formula	space group	case	method	remark	⁹¹Zr anisotropic hyperfine coupling constant b (A∥ = a + 2b) [MHz]
baddeleyite (ZrO$_2$)	-	tantalum substitutional on zirconium adjacent to a germanium substitutional on zirconium, charge 0, spin 1/2, about C1 symmetry, nucleus: Zr with 7 O at 2.05 to 2.28 Å, 3.65 Å from the atom with the most spin	DD-PBE0 on HSE06 geometries	hardly checked against measurements for such a metal; this charge is never the stable one; the isotropic part lacks core polarization	-1.45
Hf1 O4 Zr1	Pc	oxygen vacancy adjacent to a lanthanum substitutional on hafnium, polar orthorhombic phase, Hf and Zr in alternate (001) planes, charge -2, spin 1/2, on the O site with 2 Hf and 1 Zr at a mean 2.11 Å, about C1 symmetry, nucleus: Zr with 6 O at 2.05 to 2.38 Å, 5.06 Å from the atom with the most spin	PBEsol on HSE06 geometries	hardly checked against measurements for such a metal; the orbital term is left out, and may be large; the isotropic part lacks core polarization	1.66
zircon-type ZrSiO$_4$	-	oxygen vacancy adjacent to an aluminum substitutional on silicon, charge 0, spin 1/2, about Cs symmetry, nucleus: Zr with 7 O at 2.09 to 2.23 Å, 3.07 Å from the atom with the most spin	r²SCAN on HSE06 geometries	the isotropic part lacks core polarization; in a test radical the isotropic part was over 25% off the all-electron value	-6.08